Calculated properties

1. perovskite lanthanum indate, wavelength: 193, thickness: 2000, diameter: 50, bias: 3, gap: HSE06, bands: semilocal: AMSET (on r2SCAN's bands) electron drift mobility in the photodiode 50.1 cm² V⁻¹ s⁻¹, μp in the photodiode 10.9 cm² V⁻¹ s⁻¹
2. chalcopyrite CdSnP2 in I-42d, wavelength: 670, thickness: 2000, diameter: 20, bias: 3, gap: HSE06, bands: semilocal: AMSET (on r2SCAN's bands) electron drift mobility in the photodiode 3324.4 cm² V⁻¹ s⁻¹, μp in the photodiode 231.1 cm² V⁻¹ s⁻¹
3. lithium gallate (LiGaO2) in P212121, wavelength: 193, thickness: 1200, diameter: 40, bias: 3, gap: HSE06, bands: semilocal: AMSET (on r2SCAN's bands) electron drift mobility in the photodiode 139.4 cm² V⁻¹ s⁻¹, μp in the photodiode 13.1 cm² V⁻¹ s⁻¹
4. In2Al3BiSb4 in R3m, wavelength: 980, thickness: 1000, diameter: 20, bias: 1, gap: HSE06, bands: hse06: AMSET (on HSE06's bands) electron drift mobility in the photodiode 4804.2 cm² V⁻¹ s⁻¹, μp in the photodiode 1326.1 cm² V⁻¹ s⁻¹